| formula | symmetry | system | functional | result |
|---|---|---|---|---|
| double perovskite WNiBa2O6 | - | (110) facet | r²SCAN | surface energy per unit area 1.06 J/m² |
| monoclinic GaAuTeS | Cc, #9 | temperature: 600, carriers: electrons, doping: 19 | r²SCAN | electron mobility μ_e at 600 K along the second-highest-mobility axis (AMSET) 56 cm² V⁻¹ s⁻¹; fraction of electron scattering due to polar phonons in the pure crystal at 600 K 92 %; inverse electron lifetime due to polar phonons in the impurity-free crystal at 600 K 65.4 per ps; electron drift mobility μ computed using AMSET at a carrier density of 10¹⁹ cm⁻³ and 600 K 40 cm² V⁻¹ s⁻¹; n-type electrical conductivity from AMSET at a carrier density of 10¹⁹ cm⁻³ and T = 600 K 64 S/cm; maximum n-type power factor along the best axis at 600 K (AMSET) 29.5 μW/(cm K²) |
| tetragonal AlCd2CuTe4 | I-42m, #121 | temperature: 300, grain: 50 | r2SCAN+rVV10 | c-axis lattice thermal conductivity at room temperature from the Boltzmann transport equation with r2SCAN 3.68 W m⁻¹ K⁻¹; lattice thermal conductivity relative to bulk for a grain size of 50 nm at room temperature (dispersion-corrected r2SCAN) 40.8 % |
| cubic BeTe | F-43m, #216 | - | r2SCAN+rVV10 | Debye velocity v_D 3.20 km/s; fastest elastic wave speed in any crystal direction 5.10 km/s; minimum sound velocity over all directions 2.49 km/s; polycrystalline acoustic impedance 24.5 MRayl; κ_min (Cahill, 300 K) 0.69 W m⁻¹ K⁻¹ |